When an O atom (bonded to 1 In, 1 Ga and 1 Zn; 2.78 Å from the defect) at an O vacancy (charge +2; the missing O was bonded to 2 In and 2 Zn; nearest metals In at 2.4 Å, Zn at 2.4 Å, In at 2.4 Å, Zn at 2.5 Å and Zn at 3.2 Å) in amorphous InGaZnO4 generated with a cooling rate of 270 K/ps is calculated with r²SCAN (remark: not checked against measurements; a learned potential made the glass; without the cell's charged background, about 0.2 eV higher per unit of positive charge; with the core hole its sign may differ), the initial-state O 1s core-level binding energy shift relative to the O average in the defect-free film is -0.31 eV and the initial-state O 1s core-level binding energy shift relative to the same atom in the defect-free structure is 0.10 eV.